First-principles data

Task: estimate the DFT-PBEsol result for the (0001) surface of Y2Se3 in R-3c (9.6 Å film).
Answer: electron affinity χ 4.63 eV

Task: estimate the TM result for the point defect Ta_Nb (site 1 of 3) in WNb₅C₂N₄ in Imm2 (1/10 substitution) (remark: doubtful: it includes the strain energy of another functional's geometry).
Answer: energy of substitution 0.03 eV

Q: What does DFT-HSE06 give for Zn₂Hg₂MgTe₅ in I4̄m2?
A: The theoretical smallest direct gap is 1.118 eV.

Q: What does DFT-HSE06 give for the SnCd₄S₄Se (112̄0) surface in R3m (5.8 Å thin film) (remark: doubtful: the cell's symmetry or starting geometry may have kept it from a lower structure)?
A: The electron affinity χ is 4.48 eV.

Q: What does DFT-r2SCAN give for the GaRu₂Sc₃ (101) surface in P4/mmm (12.2 Å thin film)?
A: The DOS within ~0.2 eV of EF is 0.549 states/eV per atom.

Task: estimate the vdW-DF result for the point defect P_N (next to 1 Nb and 5 Ti) in Nb₃Ti₄C₃N₄ in I4mm (doped with 25% phosphorus) (remark: doubtful: the average over energy may be far from the value at the Fermi level itself, and can even change the other way).
Answer: DOS within ~0.4 eV of EF 0.427 states/eV per atom

Task: estimate the DFT-r2SCAN result for InTi₂N in R3m.
Answer: cell length a 3.059 Å and c-axis lattice parameter 21.19 Å

Task: estimate the PBE0 result for the point defect S_O (site 1 of 4) in ZrPbSc₂O₆ in Pmn2₁ (1/24 substitution).
Answer: theoretical width of the largest electronic gap close to EF 4.509 eV and theoretical HOMO-LUMO gap 4.509 eV

Q: What does DFT-r2SCAN give for the point defect Va_Hf (q = 0) (next to 3 C and 3 N) in TaHf₂C₂N in P3m1 (54 atoms/cell)?
A: The average displacement of first-nearest-neighbor atoms away from the defect site is 0.093 Å and the maximum change in position of a host atom is 0.142 Å.

Q: What does DFT-HSE06 give for the Au₂Pd₆Pt (001) surface in C2/m (15.8 Å thin film) (remark: doubtful: it includes the strain energy of another functional's geometry)?
A: The surface energy per unit area is 1.45 J/m².

Task: estimate the DFT-HSE06 result for the IrB₂ (100) surface in Pmmn (7.8 Å thin film).
Answer: theoretical band gap 0.00 eV

Q: What does DFT-r2SCAN give for the Bi₂Pb₂RbCs (010) surface in Imm2 (14.0 Å thin film)?
A: The theoretical smallest direct gap is 0.744 eV.

Q: What does DFT-PBEsol give for the GaPt₃Fe (001) surface in C2/c (4.4 Å thin film)?
A: The magnetic moment is 0.76 μB/atom.

Task: estimate the SevenNet-0 (machine-learned potential) result for the point defect Al_P (q = 0) (site 2 of 3) in Al₇P₆As in Imm2 (pure-element reservoirs, 28-atom supercell).
Answer: formation energy E_f 2.88 eV

Q: What does HSE03 give for a (101̄0) surface slab of CoFe₃Ta₂ (slab thickness of about 12 Å, indexed in the ordered cell, Fe atoms nearest the surface replaced with Mo)?
A: The theoretical band gap is 0.00 eV.

Q: What does DFT-r2SCAN give for a (110) surface slab of AlCr (thickness ≈ 11 Å, Ga substituted for the outermost Al) (remark: doubtful)?
A: The vacuum work function is 4.38 eV.

Task: estimate the DFT-r2SCAN result for a neutral Ti vacancy (8-fold site) in Ti3Co5B2 in P4/mbm (40-atom cell).
Answer: DOS within ~0.4 eV of EF 0.513 states/eV per atom

Q: What does DFT-r2SCAN give for the (110) surface of HfPd4Au4 in I4/mmm (12.2 Å film)?
A: The vacuum work function is 4.81 eV.

Q: What does HLE16 give for the LiKO (001) surface in Cmce (12.8 Å thin film)?
A: The theoretical band gap is 3.09 eV.

Q: What does HISS give for the (11-20) surface of Cd4Se3Te in R3m (10.9 Å film)?
A: The theoretical smallest direct gap is 2.228 eV.

Task: estimate the DFT-PBEsol result for the Heusler SnPd₂Hf (110) surface in Fm3̄m (6.9 Å thin film).
Answer: vacuum work function 4.34 eV

Task: estimate the DFT-HSE06 result for the PdMgCa (001) surface in Pnma (12.6 Å thin film).
Answer: vacuum work function 2.81 eV

Task: estimate the r²SCANh result for the point defect Va_Sc (q = 0) (next to 5 Cl and 1 Ni) in NiSc₇Cl₁₂ in R3̄ (40 atoms/cell) (remark: doubtful).
Answer: theoretical width of the largest electronic gap close to EF 0.369 eV and theoretical HOMO-LUMO gap 0.241 eV

Task: estimate the r²SCAN+rVV10 result for Ag substituting for Ti in TiMnCu4Ga2 in P4/mmm (1 in 4).
Answer: DOS within ~0.4 eV of EF 0.357 states/eV per atom, spin polarisation near the Fermi level -0.78 %, M_tot per cell 16.45 Bohr magnetons and maximum local spin moment 3.941 Bohr magnetons